Calculated properties

rev-vdW-DF2 run on pristine Mo(110), ordered monolayer of the thiol C10H5F17S (R-SH → RS* + ½ H2, R = 1H,1H,2H,2H-perfluorodecyl), 2.86 molecules/nm², 1 per cell (remark: this kind of calculation missed its lab check; such changes were mostly too negative) finished: work function change upon coating = -0.16 eV
BEEF-vdW on rev-vdW-DF2 geometries run on bare wurtzite ZnO(10-10), ordered monolayer of the thiol C18H38S (R-SH → RS* + H*, R = octadecyl, H* on a surface anion), 3.98 molecules/nm², 2 per cell (remark: this kind of calculation missed its lab check; such changes were mostly too negative) finished: ΔΦ (vacuum level shift, no band bending) = -0.66 eV
r²SCAN+rVV10 on rev-vdW-DF2 geometries run on bare rutile TiO2(110), ordered monolayer of the phosphonic acid C12H27O3P (R-PO(OH)2 → RPO3H* + H*, R = dodecyl, H* on a surface anion), 2.61 molecules/nm², 1 per cell (remark: this kind of calculation missed its lab check; sensitive to the slab's thickness; such changes were mostly too negative) finished: ΔΦ (vacuum level shift, no band bending) = -1.17 eV
optB88-vdW on rev-vdW-DF2 geometries run on bare α-Al2O3(0001), ordered monolayer of C6H6O (R-OH → RO* + H*, R = phenyl, H* on a surface anion), 3.41 molecules per nm², 2 per cell (remark: this kind of calculation missed its lab check; such changes were mostly too negative) finished: ΔΦ (vacuum level shift, no band bending) = 0.10 eV